First-principles data

We ran DFT (r2SCAN) on Zr5ZnSn3 (space group P63/mcm) and found that its bulk modulus is 114 GPa.

When magnesium hexafluorostannate (space group R-3) is calculated with DFT (r2SCAN), the bulk modulus is 22 GPa.

We ran r2SCAN+rVV10 on AgSb2Te4 (space group R-3m) and found that its bulk modulus is 38 GPa.

We ran r2SCAN+U on VSnO2 (space group C2/m) and found that its bulk modulus is 137 GPa.

When Rh3ZrGe2 (space group P63/mmc) is calculated with DFT (r2SCAN), the bulk modulus is 202 GPa.

We ran r2SCAN+U on V4MnCoO12 (space group C2/m) and found that its bulk modulus is 67 GPa.

We ran DFT (r2SCAN) on InCoMn2 (space group Imm2) and found that its bulk modulus is 99 GPa.

We ran DFT (r2SCAN) on Al4Co5Mn (space group P4/mmm) and found that its bulk modulus is 183 GPa.